Computed values

clean (110) surface of tungsten, reaction MoCl5 → MoCl5* (between the inhibitors) at a full inhibitor layer of butanethiol (bound by BuSH → C4H9S* + ½ H2; 6.1 per nm²), less one molecule per cell,, 1.48 nm² cell; rev-vdW-DF2//r2SCAN+rVV10 (remark: not checked against measurements; the adsorbed precursor is ionized, so this holds only at about one per cell; the inhibitors move aside, over an unknown barrier; the reference layer relaxed to a lower form; the top may be a constrained point on the way into the layer); activation energy Ea referenced to the adsorbed state 0.76 eV
amorphous HfO₂ with 6.7 OH/nm², reaction O-H* + Hf(NO3)4 → O-Hf(NO3)3* + HNO3 at a full inhibitor layer of bis(dimethylamino)dimethylsilane (bound by SiMe2(NMe2)2 + H* → SiC4H12N* + C2H7N; 1.7 per nm²), less one molecule per cell,, 1.19 nm² cell, gas at 10 Pa; transition-state theory on optB88-vdW//r2SCAN+rVV10 (remark: not checked against measurements; from a constrained structure, not a true saddle; one patch of a glass that a learned potential made; with estimated vibrations); log10 of the reaction probability at 250 °C 0.0
clean (111) surface of copper, (2,4-dimethylpentadienyl)(ethylcyclopentadienyl)ruthenium adsorbed on a full inhibitor layer of acetic acid (bound by AcOH → C2H3O2* + ½ H2; 6.7 per nm²), less one molecule per cell,, 1.48 nm² cell; r2SCAN+rVV10 (remark: not checked against measurements); energy of molecular adsorption, with negative values meaning bound -0.76 eV
TiN (100), bare, Mo(CO)6 adsorbed on a full inhibitor layer of butylamine (bound by BuNH2 → C4H10N* + ½ H2; 5.6 per nm²), less one molecule per cell,, 1.78 nm² cell; r2SCAN+rVV10 (remark: the adsorbed precursor has a lower state, perhaps behind a barrier); d_min(O_molecule–Ti_surface) 2.32 Å; Mo height of the precursor above the pristine layer's top heavy atom -2.4 Å; net Bader charge on the adsorbed molecule -0.46 e
(2×2)-O/Ru(0001) with 1/4 ML of O at hcp sites, reaction HfCl4 → HfCl3* + Cl* at a full inhibitor layer of aniline (bound by aniline → C6H6N* + ½ H2; 4.0 per nm²), 1.76 nm² cell, gas at 10 Pa; transition-state theory on rev-vdW-DF2//r2SCAN+rVV10 (remark: not checked against measurements; an inhibitor lifts off the surface, over an unknown barrier; from a constrained structure, not a true saddle; includes a rearrangement of the surface; the inhibitors move aside, over an unknown barrier; the top may be a constrained point on the way into the layer; with estimated vibrations); activation energy of the reaction from the adsorbed state, from the local Arrhenius slope at 250 °C 0.98 eV; log10[k(250 °C)/s⁻¹] for the adsorbed precursor state reacting 3.3; log10(r_fwd / s⁻¹) per site at 250 °C, reverse reaction neglected -7.1
bare TaN(100), cubic phase, distorted, reaction Mo(cht)(CO)3 → MoC10H8O3* (in which its C bonds to the surface's N; Mo(cht)(CO)3 = tricarbonyl(cycloheptatriene)molybdenum), 1.54 nm² cell; rev-vdW-DF2//r2SCAN+rVV10 (remark: not checked against measurements; a structure isn't fully relaxed; its electronic state is in doubt; the ideal slab's distortion is peculiar to this cell); adsorbed-product state energy with respect to the isolated reactants (with annealing of the surface) -2.97 eV
amorphous SiO2 with 4.1 OH per nm², reaction O-H* + Ru(tmm)(CO)3 → O-Ru(CO)3(tmm·H)* (Ru(tmm)(CO)3 = tricarbonyl(trimethylenemethane)ruthenium) at a full inhibitor layer of (dimethylamino)dimethyl(octyl)silane (bound by SiMe2(nOct)(NMe2) + H* → SiC10H23* + C2H7N; 2.8 per nm²), 1.45 nm² cell, gas at 10 Pa; transition-state theory on optB88-vdW//r2SCAN+rVV10 (remark: not checked against measurements; from a constrained structure, not a true saddle; one patch of a glass that a learned potential made; the slab has a lower form; with estimated vibrations); activation energy of the reaction from the adsorbed state, from the local Arrhenius slope at 250 °C 4.23 eV; log10[k(250 °C)/s⁻¹] for the adsorbed precursor state reacting -28.9; log10 of the reaction probability at 250 °C -37.4
hydroxylated monoclinic ZrO2(-111), with 4.5 bridging OH per nm², carrying the product of O-H* + Ru(dmpd)2 → O-Ru(dmpd)* + Hdmpd, H2 adsorbed, 1.33 nm² cell; transition-state theory on HSE06-D3(BJ)//r2SCAN+rVV10 (remark: not checked against measurements; includes a rearrangement of the surface; the precursor's own reaction is doubtful); Arrhenius activation energy of molecular desorption at 250 °C 0.42 eV; log10 of the first-order rate constant for molecular desorption in s⁻¹ at 150 °C 10.8; log10 of the first-order rate constant for molecular desorption in s⁻¹ at 250 °C 11.7; log10 of the first-order rate constant for molecular desorption in s⁻¹ at 350 °C 12.4; log10 of the first-order rate constant for molecular desorption in s⁻¹ at 450 °C 12.8
Si(100)(2×1) saturated with one NH₂/H pair per dimer (all NH₂ on one side of the row), reaction Si-H* + RuO4 → Si-(RuO4·H)*, 1.18 nm² cell; r2SCAN+rVV10 (remark: this method missed its lab check on barriers; a lower path may exist); ETS − E(separated reactants) -0.57 eV
wurtzite CoO(0001) with 5.7 bridging OH per nm² (a model of cobalt's native oxide), reaction O-H* + MoO2Cl2 → O-MoO2Cl* + HCl at a full inhibitor layer of aniline (bound by aniline + OH* → C6H6N* + H2O; 3.6 per nm²), 1.40 nm² cell; rev-vdW-DF2//r2SCAN+rVV10 (remark: not checked against measurements; this method nearly closes the oxide's gap); ETS − E(separated reactants) -1.13 eV; activation energy Ea referenced to the adsorbed state 0.73 eV; transition-state destabilization by the inhibitor (positive if raised), inhibited minus uninhibited surface at their respective best sites 0.13 eV; reaction energy with the products still adsorbed, referenced to the separated reactants -1.65 eV; ΔE, separated reactants → separated products -1.18 eV
O-Mo(NtBu)2(NMe2)* on amorphous TiO₂ (4.1 OH nm⁻²) formed from (tBuN)2(NMe2)2Mo and O-H* by HNMe2 elimination, reaction Mo(NtBu)2(NMe2)* + H2 → MoH(NtBu)2* + HNMe2 (with further changes of bonds), 1.46 nm² cell, gas at 10 Pa; transition-state theory on HSE06-D3(BJ)//r2SCAN+rVV10 (remark: not checked against measurements; one patch of a glass that a learned potential made; other bonds change too; the precursor's own reaction is doubtful); activation energy of the reaction from the adsorbed state, from the local Arrhenius slope at 250 °C 0.30 eV; log10[k(250 °C)/s⁻¹] for the adsorbed precursor state reacting 8.3; log10 of the reverse rate constant in s⁻¹ at 250 °C 1.5; Arrhenius activation energy for desorption of the gaseous product at 250 °C 0.92 eV; log10(k_des/s⁻¹) of the gaseous product at 250 °C 8.5; log10 of the reaction probability at 250 °C -5.3
a-Si₃N₄ slab terminated by NH₂ (4.3 nm⁻²) and NH (4.3 nm⁻²), reaction C4H11O3Si* + H2 → Si(nBu)(OH)3 + H* at a full inhibitor layer of butyltrihydroxysilane (bound by Si(nBu)(OH)3 + NH2* → SiC4H11O3* + NH3; 3.4 per nm²), 1.16 nm² cell; r2SCAN+rVV10 (remark: one patch of a glass that a learned potential made; the slab has a lower form); dTS(H–O) of the bond formed in the reaction 1.19 Å; dTS(H–Si) of the bond formed in the reaction 1.69 Å; interatomic H–H distance at the TS for a bond that breaks 1.00 Å; O–Si separation at the saddle point for the bond that breaks 1.88 Å; lower bound on the magnitude of the imaginary vibrational frequency at the transition state 1132 cm⁻¹; ZPE correction to the transition-state energy, relative to the separated reactants 0.12 eV